Simulation summary

With HSE06, we obtain for tetragonal Sr4OF6 in P4_2/nmc, no. 137 a calculated smallest direct gap of 5.47 eV and a calculated energy gap including spin-orbit interaction of 5.46 eV. Calculations on Zr2N in P42/mnm with r2SCAN, with independent particles yield an optical constant k of the film at 365 nm of 2.26 and a n_film(365 nm) of 2.38. Calculations on tetragonal Cu4Ti2Sc in I4/mmm, no. 139 with r2SCAN yield a line resistivity at 8 nm linewidth and 300 K (square cross-section, r2SCAN with any spin-orbit coupling correction) of 29.4 μΩ-cm, a τ_Drude (300 K, r2SCAN, SOC-corrected where applicable) of 13.3 fs, a ρ_ph(77 K) from Ziman's formula (r2SCAN, with any SOC correction) of 3.42 μΩ-cm, a plasma frequency ω_p (r²SCAN, with any spin-orbit correction) of 3.84 eV, a temperature coefficient of the phonon-limited resistivity at 300 K (r2SCAN, with any spin-orbit correction) of 0.374 % per K and a ρ_max/ρ_min over directions (r2SCAN, SOC-corrected where applicable) of 2.39. With r2SCAN, we obtain for Y2RhSi in Amm2 a ρ(300 K) of 75 μΩ-cm. With r2SCAN+rVV10, we obtain for the orthorhombic PbKPS4(010) surface in Pnma, no. 62 a surface energy of 0.3 J/m². With a fit to the RPA's screening (on r2SCAN's bands), we obtain for phenacite-type Ge3N4 a range-separation parameter μ of 1.37 Å⁻¹. With HSE06, we obtain for orthorhombic YBO2Se in Cmc2_1, no. 36 a calculated smallest direct gap of 3.84 eV. Calculations on the tetragonal Hf3Si2(201) surface in P4/mbm, no. 127 with r2SCAN+rVV10 yield a surface energy of 2.4 J/m².